Calculated properties

PBEsol gives Rb2CdF2Cl2 (I4/mmm) a lowest optical phonon at the zone centre (negative if imaginary) of 52.29 cm⁻¹, a mean electronic relative permittivity of 2.686, a long-wavelength refractive index (mean over directions) of 1.639 and a birefringence (extraordinary less ordinary index) of 0.051.
vdW-DF-C09 predicts that ordered KNa0.5Li0.5S0.5Se0.5 (#25) ((100) biaxial strain, ε = -1%) has a volume of 24.5 Å³ per atom.
PET-OMat-S (machine-learned potential) predicts that Mo5 Ti1 (#65) has a formation energy of -0.11 eV per atom.
HSE06 predicts that Al1 H1 Rb1 Sb1 (#156) has a highest zone-centre vibration of the computed cell of 1626 cm⁻¹.
rVV10 predicts that H1 I1 Te1 Zr1 (#160) has an elastic constant C33 of 45.48 GPa, an elastic constant C44 of 9.96 GPa and a Poisson's ratio (Hill average) of 0.259.
rVV10 gives Ge1 O3 Sn1 (#148) a volume of 15.3 Å³ per atom.
PBEsol predicts that Rh1 Ta1 (#10) has a Poisson's ratio (Hill average) of 0.411, a longitudinal speed of sound in a polycrystal of 4.584 km/s, a transverse speed of sound in a polycrystal of 1.778 km/s and an elastic Debye temperature of 241.0 K.
HSE06 predicts that chalcopyrite ZnSnAs2 (I-42d) (-1% biaxial strain in the (001) plane) (remark: without LO-TO splitting) has a highest zone-center phonon of 241 cm⁻¹.
LDA predicts that Cs5CuSbAs (R3m) has an electron effective mass of 0.21 electron masses.
PET-OMat-S (machine-learned potential) predicts that Ag1 F2 K1 (#194) ((11-20) biaxial strain, ε = -3%) has an energy relative to the unstrained cell of 5.490 meV/atom and a mean in-plane stress, positive in tension of -1.708 GPa.
HSE06 gives Mg2CdZnS4 (R3m) a calculated band gap of 2.06 eV.
HSE06 gives In2 Zn1 (#65) (remark: doubtful: the k-mesh, or the interpolation on it, may be too coarse) a density of states within about 0.2 eV of the Fermi level of 0.414 states/eV per atom.
r2SCAN predicts that Cl5 Rb2 Sc1 (#123) (using the Cs2ScCl5 cell parameters) has a calculated smallest direct gap of 3.961 eV.
HSE06 gives Ge11Sn5 (P3m1) (remark: doubtful: it includes the strain energy of another functional's geometry) a formation energy of 0.10 eV per atom.
r2SCAN+SOC predicts that Cl2 Cs2 F4 Pt1 (#139) has an electron effective mass of 0.93 electron masses.
BEEF-vdW predicts that SrCO3 (R3m) (+2% uniaxial strain along [1-100]) has a lowest optical phonon at the zone centre (negative if imaginary) of 54.97 cm⁻¹.